DFT results

Within PBEsol, KRb3H4 (space group Pm-3m) is found to have a bulk modulus of 13 GPa.